Simulation summary

## CuMg₂ScTe₄ (I4̄2m, no. 121)
r2SCAN+rVV10 results
crystal density: 4.37 g/cm^3
formation energy ΔE_cp relative to the most competing phases: 119 meV/atom
cohesive energy (E_coh): 3.61 eV per atom

## BaBi₃O₄SeI (Pm, no. 6)
r2SCAN results
crystal density: 7.60 g/cm^3
formation energy ΔE_cp relative to the most competing phases: 34 meV/atom
cohesive energy (E_coh): 3.89 eV per atom

## SnTa₂MoSe₃S₃ (P1̄, no. 2)
r2SCAN results
crystal density: 6.88 g/cm^3
formation energy ΔE_cp relative to the most competing phases: 11 meV/atom
cohesive energy (E_coh): 5.05 eV per atom

## LiVO3 (P21)
r2SCAN results
electronic dielectric constant: 3.10
wavenumber of the lowest optical phonon at the Γ point: 67 cm^-1
top of the phonon spectrum at Γ with the LO–TO correction applied: 1026 cm^-1